At the MPB, on r²SCAN with the gap of HSE06 level, BaSrLuBiO6 (F-43m, no. 216) shows a minimum wavelength for anomalous GVD in a waveguide of 718 nm. According to r²SCAN+rVV10, from the optical spectrum, LiY3Te4 (R-3m) has an ω_p,intra of 2.92 eV. At the r²SCAN+rVV10, with independent particles level, Sb5Se5S2 (C2/m) shows an imaginary refractive index k of the film at 248 nm of 2.40 and an index of refraction of the film at 248 nm of 1.43. According to r²SCAN, harmonic, Fe2Co3Ga (P-3m1) has a highest phonon frequency calculated with r2SCAN of 318 cm^-1, a r2SCAN minimum phonon frequency ω_min over cell-doubling modes (< 0 if imaginary) of 56 cm^-1, a high-to-low edge ratio of the lowest-lying vibrational band gap at the r2SCAN level (1 if no gap opens) of 1 and a C_V per unit volume at 298 K (r²SCAN, harmonic) of 3.277 MJ/(m³·K). At the an independent-particle absorption spectrum (r²SCAN, shifted to HSE06's gap) level, anticotunnite Cs2Se (remark: 0.37 eV above the gap) shows a threshold energy hν for an absorption coefficient of 1 per micron of 3.31 eV. At the r²SCAN, harmonic level, Mo2BeB (Amm2, no. 38) (element: Mo) shows a square root of the one-axis MSD of molybdenum atoms at 298 K calculated with the r²SCAN functional of 0.047 angstrom. According to r2SCAN, HfCuSn (P63mc, no. 186) has a compression modulus of 115 GPa. At the r2SCAN level, Y2Pd3Sn5 (Cmc21, no. 36) shows a formation enthalpy of -0.69 eV/atom.